Computed values

r2SCAN meta-GGA predicts that RbAgV$_2$Se$_4$ (space group R$\bar{3}$m) has a density of 5.60 g/cm³, an energy above competing phases of 121 meV/atom and a cohesive energy of 3.73 eV/atom.
r2SCAN, calibrated gives MgFeSiO$_4$ (space group Imma) (element: Fe) an isomer shift of ⁵⁷Fe of 1.01 mm/s.
r2SCAN meta-GGA predicts that Hf$_9$Re$_5$ (space group P6$_3$/mmc) has a formation energy of -0.3 eV per atom.
r2SCAN meta-GGA predicts that Ba$_8$CuS (space group P$\bar{3}$m1) has a largest atomic moment of 0.12 μB, a magnetisation of 0.01 T and a lead of parallel spins over the best other order of 62 meV per magnetic atom.
r2SCAN+rVV10 gives NaBe$_{13}$ (space group Fm$\bar{3}$c) a volume of 10 Å³ per atom.
DFT (PBE) predicts that LiMg2Ag (space group Fm-3m) has a magnetic moment of 0.0 μB per atom.
r2SCAN+U predicts that CoCrO$_4$ (space group F$\bar{4}$3m) has a formation energy of -1.5 eV per atom.
DFT (PBE) predicts that Ni3Ru2Re2O12 (space group C2/m) has a density of 7.83 g/cm³, an energy above competing phases of 125 meV/atom, a cohesive energy of 5.35 eV/atom and a states at Fermi level of 0.35 per eV per atom.